First-principles data

With r2SCAN molecular dynamics, we obtain for one impact of a neutral 25 eV Ar atom on α-quartz SiO2(0001) with 9.7 geminal silanols per nm², after adding 2.8 HF per nm² (incident along the normal, aimed at a point 0.1 Å from the highest Si atom, on a line that passes 1.57 Å from H 1.6 Å above the top and 1.78 Å from O 1.6 Å above the top, slab at 0 K, depths below the host's highest atom, negative above it) (remark: one trajectory, not a mean) a nearest-neighbor distance of the projectile at t = 1.2 fs of 3.23 Å, a nearest-neighbor distance of the projectile at t = 7.1 fs of 2.69 Å, a nearest-neighbor distance of the projectile at t = 13 fs of 2.22 Å, a nearest-neighbor distance of the projectile at t = 19 fs of 1.95 Å, a nearest-neighbor distance of the projectile at t = 25.2 fs of 2.04 Å and a nearest-neighbor distance of the projectile at t = 31.6 fs of 1.95 Å.